DFT results

crystal & space group & case & theory & specific surface energy [J/m2] \\
\hline
CoPd8 & I4/mmm & (110) surface, ending in 3 Pd over CoPd2 & r2SCAN & 1.68 \\
La2Pd3ZnSn4 & P-4m2 & (112) surface, ending in PdSn over La2PdZnSn2 & r2SCAN & 0.96 \\
ordered MgTe0.8Se0.2 & P3m1 & (11-20) surface plane, outermost layer Mg5Te4Se, subsurface Mg5Te4Se & r2SCAN+rVV10 & 0.43 \\
intermetallic Zr2Co2In & P4/mbm & (110) surface plane, outermost layer a half-occupied layer of In, subsurface Zr & r2SCAN & 1.87 \\
titanium nitride Ti3N & P6_322 & (0001) surface plane, outermost layer a half-occupied layer of N, subsurface 3 Ti & r2SCAN & 2.75 \\
tungsten iron phosphide WFeP8 & P-31c & (11-20) surface plane, outermost layer P, subsurface P and P & r2SCAN & 1.31 \\
Ca3Ag2Al7 & R-3m & (01-12) surface, ending in AgAl2 over Ca & r2SCAN & 0.98 \\
alpha-Pt3Nb & - & (010) surface plane, outermost layer a half-occupied layer of Pt, subsurface NbPt & r2SCAN & 2.32 \\
Pd2Se & C2/c & (110) surface, ending in Se over Pd & r2SCAN & 0.72 \\
CsNH2SO3 & P2_1/c & (10-2) surface plane, outermost layer a half-occupied layer of H, subsurface N, a half-occupied layer of H and O & r2SCAN & 0.12 \\
intermetallic HfBe & Cmcm & (110) surface plane, outermost layer Hf, subsurface Be & r2SCAN & 2.36 \\
Cd3SiO5 & P4/nmm & (101) surface plane, outermost layer a half-occupied layer of Cd, subsurface 2 O & r2SCAN & 0.93 \\
zirconium palladium hydride Zr2PdH2 & I4/mmm & (101) surface plane, outermost layer a half-occupied layer of Pd, subsurface H & r2SCAN & 1.68 \\
cobalt nitride CoN & F-43m & (110) surface plane, outermost layer CoN, subsurface CoN & r2SCAN & 1.50 \\
PrSiP3 & Pna21 & (010) surface, ending in P over Si2P & r2SCAN & 0.96 \\
calcium gallium arsenide CaGa2As2 & R-3m & (01-12) surface plane, outermost layer a half-occupied layer of Ca, subsurface Ga & r2SCAN & 0.95 \\